KGe6 [Cmcm]
functional: HSE06
average volume per atom: 23.2 A^3/atom

ordered Hf0.125Ti0.875O2 [P1], -1% uniaxial strain parallel to [001]
functional: evGW0@r2SCAN
calculated minimum direct band gap: 4.188 eV